Simulation summary

With HISS, we obtain for Cl on C's site in 3C-SiC (F-43m) (net spin 1 μB at charge +2 and 0 μB at charge +1) (remark: such values missed their lab check) a Franck–Condon relaxation energy in charge state +2 after a vertical transition from charge state +1 of 0.13 eV, a mean number of phonons emitted (Huang–Rhys factor) on relaxing in charge state +2 from the charge +1 geometry of 1.3, an effective phonon energy ħΩ in charge state +2, along the +2/+1 configuration coordinate of 71 meV, a Franck–Condon relaxation energy in charge state +1 after a vertical transition from charge state +2 of 0.12 eV, a mean number of phonons emitted (Huang–Rhys factor) on relaxing in charge state +1 from the charge +2 geometry of 1.3 and an effective phonon energy ħΩ in charge state +1, along the +2/+1 configuration coordinate of 69 meV.
With harmonic transition-state theory on rev-vdW-DF2, we obtain for the reaction Al(N(CH3)2)3* → Al(N(CH3)2)2* + N(CH3)2* on Al/Ni-terminated NiAl(110) precovered with 3.0 (EtCp) per nm² (1.64 nm² surface supercell) (remark: this method missed its lab check on clean surfaces' barriers; the layer rearranges into a higher form than its reference, and a lower one may exist; may be too fast, as any rise to the separated fragments isn't counted) a log10 of the unblocked reaction probability per gas-surface encounter at 300 °C (no blocking by the layer) of -19.2.